First-principles data

titanium ruthenium carbide Ti₂Ru₆C (Fm3̄m, No. 225); DFT (LDA); E_f: -0.29 eV/atom
Pb₂CdBi₂ intermetallic (I4/mmm, No. 139); PET-OMAD-S (machine-learned potential) (remark: without LO-TO splitting); highest-frequency Γ mode without LO–TO splitting: 103 1/cm
ordered Mg₀.₅Cd₀.₅S₀.₅Te₀.₂₅Se₀.₂₅ (Pm, No. 6); SOGGA11-X; calculated minimum vertical band gap: 3.904 eV; median ħω of optical transitions: 8.418 eV
lead cadmium selenide Pb₃CdSe₄ (P4/mmm, No. 123), (100) in-plane biaxial strain of +1%; GFN1-xTB (tight binding); volume per atom: 26.1 Å³ per atom
mercury tungsten nitride Hg₃WN₄ (I4̄2m, No. 121), uniaxially strained by -1% along [001]; MACE-MPA-0 (machine-learned potential); volume per atom: 16.6 Å³ per atom
ordered In₀.₅Al₁.₅NAs (Cm, No. 8), under 3 GPa pressure; DFT-r2SCAN; unit cell dimension a: 12.62 Å; b: 3.706 Å; lattice parameter c: 6.221 Å; calculated density: 4.695 g/cm^3; average nearest-neighbour interatomic distance: 2.052 Å
C₃₄H₂₂S₄ (C2/m, No. 12), under 1.5 GPa pressure; rVV10; distance from S to its farthest first-shell neighbor: 1.762 Å; ΔV/V0: -8.999 %
AuPd₂CuSn₂ intermetallic (P3m1, No. 156), uniaxially strained by +0.5% along [11̄00]; DFT-r2SCAN (remark: doubtful: the cells may differ in a second way, such as a distortion that only some of them made, so their differences needn't come from the stated change); minimum first-shell coordination distance d_min of Cu: 2.653 Å